Calculated properties

| Formula | System | Theory | Effective mass of electrons [m_0] | measured |
|---|---|---|---|---|
| β-quartz SiO2 | -1.2% isotropic strain within the (10-10) plane | r²SCAN | 0.53 | SiO2 (amorphous): electron mass = 0.5 m_e (film, tunnelling effective mass, thermally grown thin oxide, Fowler-Nordheim tunnelling) |